First-principles data

[r²SCAN+rVV10] TiN(111), with a full layer of O in the places of the next N, and H on one O in three, carrying the product of O-H* + Ru(dmbd)(CO)3 → O-Ru(CO)3(dmbd·H)*, reaction Ru(CO)3(dmbd·H)* + H2 → Ru(CO)2(dmbd·H)(H2)* + CO, lateral cell area: 0.93 nm²: Ru–H separation at the saddle point for the bond that forms = 2.00 angstrom, d_TS(Ru–C) of the bond cleaved in the reaction = 2.90 angstrom, minimum possible magnitude of the transition state's imaginary frequency = 97 cm-1, ΔZPE‡ relative to the separated reactants = 0.14 eV